v2-sregTM run on Nb3In (Pm-3n) finished: mean density of states in a window of roughly ±0.4 eV centred on EF = 1.316 states/eV per atom
rVV10 run on PtSTe (C2/m), neutral S-on-Pt antisite, 36-atom cell finished: mean density of states in a window of roughly ±0.4 eV centred on EF = 0.315 states/eV per atom
r2SCAN meta-GGA run on antiperovskite Ca3GeN finished: mean density of states in a window of roughly ±0.4 eV centred on EF = 0.634 states/eV per atom
DFT-LDA run on Sc9ZrAl2 (P4/mmm, No. 123), neutral Zr(Sc) (site 3 of 4), 24-atom cell finished: mean density of states in a window of roughly ±0.4 eV centred on EF = 1.308 states/eV per atom
r2SCAN meta-GGA run on Pd3Ag7 (P-1, No. 2), Zn(Ag) (site 3 of 4), 1 in 21 finished: mean density of states in a window of roughly ±0.4 eV centred on EF = 0.271 states/eV per atom
r2SCAN meta-GGA run on Fe3Si (triiron silicide) (P63/mmc, No. 194), In(Si), 25% In finished: mean density of states in a window of roughly ±0.4 eV centred on EF = 0.595 states/eV per atom, spin polarization ratio near the Fermi energy = -33.68 %, M_tot per cell = 30.07 Bohr magnetons, largest atomic spin magnetic moment = 2.624 Bohr magnetons
HSE03 run on T′-lanthanum cuprate (remark: doubtful: the average over energy may be far from the value at the Fermi level itself, and can even change the other way) finished: mean density of states in a window of roughly ±0.4 eV centred on EF = 0.099 states/eV per atom
r2SCAN meta-GGA run on Ta4CN (C2/m, No. 12), neutral V(Ta) (next to 1 C and 2 N), 36-atom cell finished: mean density of states in a window of roughly ±0.4 eV centred on EF = 0.302 states/eV per atom
DFT (PBEsol) run on Ni3CuAl4 (Im-3m), neutral Cu vacancy, 32-atom cell finished: mean density of states in a window of roughly ±0.4 eV centred on EF = 0.379 states/eV per atom
WC run on Y4BiS3 (Cmmm, No. 65) finished: mean density of states in a window of roughly ±0.4 eV centred on EF = 0.391 states/eV per atom
HSE06 hybrid DFT run on Ca3Ni4Sn4 (I-43m, No. 217), neutral Ca(Sn), 33-atom cell finished: mean density of states in a window of roughly ±0.4 eV centred on EF = 0.460 states/eV per atom
r2SCAN+SOC run on Sc2AuAl3 (R-3m), neutral Au-on-Sc antisite, 24-atom cell finished: mean density of states in a window of roughly ±0.4 eV centred on EF = 0.594 states/eV per atom
DFT (PBEsol) run on Pd13Te3 (Fd-3m), P substituting for Te (site 1 of 2), 1 in 6 finished: mean density of states in a window of roughly ±0.4 eV centred on EF = 0.614 states/eV per atom
BEEF-vdW run on AuCu4 (Immm, No. 71), neutral Au(Cu) (next to 1 Au and 11 Cu), 35-atom cell finished: mean density of states in a window of roughly ±0.4 eV centred on EF = 0.284 states/eV per atom
SOGGA run on NdIrSi3 (I4mm, No. 107), neutral V(Nd), 25-atom cell finished: mean density of states in a window of roughly ±0.4 eV centred on EF = 1.198 states/eV per atom, spin polarization ratio near the Fermi energy = 70.66 %, M_tot per cell = 12.98 Bohr magnetons, largest atomic spin magnetic moment = 2.956 Bohr magnetons
DFT (PBEsol) run on CoPt5 (P-62m), Au substituting for Pt (next to 2 Co and 10 Pt), 1 in 30 finished: mean density of states in a window of roughly ±0.4 eV centred on EF = 1.412 states/eV per atom, spin polarization ratio near the Fermi energy = -33.62 %, largest atomic spin magnetic moment = 2.130 Bohr magnetons
WC+SOC run on face-centered cubic gold finished: mean density of states in a window of roughly ±0.4 eV centred on EF = 0.295 states/eV per atom
DFT (PBEsol) run on Pt12Ni3Cu (P4/mmm, No. 123), Ag(Pt) (site 3 of 5), 4.17% Ag finished: mean density of states in a window of roughly ±0.4 eV centred on EF = 1.315 states/eV per atom, spin polarization ratio near the Fermi energy = -18.82 %, largest atomic spin magnetic moment = 0.599 Bohr magnetons
vdW-DF2 run on Sn3Ge5 (Pmm2, No. 25), Bi(Sn) (site 1 of 3), 1 in 12 finished: mean density of states in a window of roughly ±0.4 eV centred on EF = 0.171 states/eV per atom
HSE12 run on Pd8Zn2As (Immm, No. 71), neutral Zn(Pd) (next to 8 Pd and 4 Zn), 33-atom cell finished: mean density of states in a window of roughly ±0.4 eV centred on EF = 0.240 states/eV per atom
r2SCAN meta-GGA run on IrRh2Al8 (P1), neutral Al vacancy (site 6 of 8), 33-atom cell finished: mean density of states in a window of roughly ±0.4 eV centred on EF = 0.315 states/eV per atom
DFT (PBEsol) run on W3B2 (P4/mbm), neutral B vacancy, 30-atom cell finished: mean density of states in a window of roughly ±0.4 eV centred on EF = 0.443 states/eV per atom
HSE06 hybrid DFT run on Cr3Si-type Ti3Pt finished: mean density of states in a window of roughly ±0.4 eV centred on EF = 0.860 states/eV per atom, VRH shear modulus G = 46.13 GPa, aggregate Young's modulus Y (VRH) = 127.3 GPa, elastic modulus C11 = 250.0 GPa, elastic modulus C12 = 139.0 GPa, elastic modulus C44 = 40.76 GPa
vdW-DF-cx run on LaSc2In3 (P4/mmm, No. 123) finished: mean density of states in a window of roughly ±0.4 eV centred on EF = 0.734 states/eV per atom